First-principles data

* tetragonal WCu$_{8}$ [I4/mmm]: PBEsol (remark: without LO-TO splitting) highest-frequency Γ mode without LO–TO splitting 272 cm^-1
* Hf8Co4As3P [Cm]: PET-OMat-S (machine-learned potential) (remark: without LO-TO splitting) highest-frequency Γ mode without LO–TO splitting 313 cm^-1
* Ti4CuNi [P4/mmm]: HISS (remark: without LO-TO splitting) highest-frequency Γ mode without LO–TO splitting 329 cm^-1
* monoclinic C$_{18}$H$_{10}$F$_{2}$N$_{2}$ [P2$_{1}$/c]: rVV10 (remark: without LO-TO splitting) highest-frequency Γ mode without LO–TO splitting 3448 cm^-1
* K2ZrTaN6 [Fm-3m]: HSE06 (remark: without LO-TO splitting) highest-frequency Γ mode without LO–TO splitting 796 cm^-1
* orthorhombic HfTa$_{2}$Co$_{3}$Zn$_{6}$ [Cmm2]: PET-OMat-S (machine-learned potential) (remark: without LO-TO splitting) highest-frequency Γ mode without LO–TO splitting 209 cm^-1
* cubic BaSrAgAs [F$\bar{4}$3m]: AM05 (remark: without LO-TO splitting) highest-frequency Γ mode without LO–TO splitting 112 cm^-1
* orthorhombic SnAl$_{2}$O$_{4}$ [Cmcm]: SevenNet-l3i5+D3(BJ) (machine-learned potential) (remark: without LO-TO splitting) highest-frequency Γ mode without LO–TO splitting 673 cm^-1